Simulation summary

orthorhombic K₂MgZnAu₂Se₄ (C222, orthorhombic) by PET-OMat-S+D3(BJ) (machine-learned potential) (remark: doubtful: the cell and its end members may not have kept one structure) → energy of mixing from KMgAuSe2 and KZnAuSe2 in the P2/c structure 2.711 meV/atom